r2SCAN+rVV10 predicts that LaBi3S6 (P21/m) has an average QTAIM atomic volume of La of 20.6 Å^3, an average QTAIM atomic volume of Bi of 22.6 Å^3 and an average QTAIM atomic volume of S of 28.5 Å^3.